Computed values

* dibarium nitride (Ba2N) (space group R-3m, #166), (11-20) facet, 7.9 Å thick layer: DFT (LDA) (remark: doubtful) WF 0.71 eV
* MnP2S6Sn (space group C2, #5), two-dimensional (2D) nanosheet, 1 ML: rev-vdW-DF2 conduction band minimum below the vacuum level 4.58 eV
* body-centered tetragonal zinc(II) oxide(100) surface, 11.0 Å thick layer: DFT-PBE calculated minimum direct band gap 1.017 eV; vs lab value: bulk ZnO (adamantine, P63mc): band gap = 3.3 eV (300 K)
* Hf2O8TiV (space group Cm, #8): DFT-PBEsol a 12.52 Å, cell length b 3.838 Å, lattice parameter c 6.705 Å, ∠(a, c) of the conventional cell 106.4 °